First-principles data

rev-vdW-DF2 predicts that a two-dimensional crystal of PbBr2 (two layers, parallel, Br over Br) has an electron affinity (EA) of 4.5 eV.

DFT (LDA) gives a two-dimensional crystal of MoSeTe (two layers, turned 180°, Te over Se) (remark: doubtful) an electron affinity (EA) of 4.8 eV.

r2SCAN+D3(BJ) predicts that a two-dimensional crystal of BiSbSe2Te has an electron affinity (EA) of 4.6 eV.

HSE06@PBE predicts that a two-dimensional crystal of SnSb2Te4 (two layers, parallel, Te over a deeper Te) has an electron affinity (EA) of 4.2 eV.

DFT (LDA) predicts that a two-dimensional crystal of Sb2Se2Te (two layers, turned 180°, Se over Te) (remark: doubtful) has an electron affinity (EA) of 4.5 eV.

HSE06@PBE predicts that a two-dimensional crystal of GaS (two layers, parallel, S over S) has an electron affinity (EA) of 3.6 eV.

r2SCAN+rVV10 predicts that a two-dimensional crystal of InTe has an electron affinity (EA) of 3.8 eV.

optB88-vdW gives a two-dimensional crystal of MoTe2 (two layers, turned 180°, Te over Mo) an electron affinity (EA) of 4.1 eV.